Simulation summary

compound  symmetry  case  theory  remark  result
ZrTiSi2  Pmn2_1, #31  neutral native Zr interstitial, 32-atom host supercell, chemical potentials taken from the elemental phases  r2SCAN  doubtful: it includes the strain energy of another functional's geometry  E_form 5.1 eV
HfZrTi2O8  P1, #1  -  r2SCAN  doubtful: it includes the strain energy of another functional's geometry  mixing energy relative to ZrTiO4 and HfTiO4 in the Pc structure 0.245 meV/atom